Computed values

Compound  Space group  System  Method  Atomic volume [Å^3/atom]
SnGe5Se5Te  P3m1  at 1.5 GPa  PET-OMAD-S (machine-learned potential)  23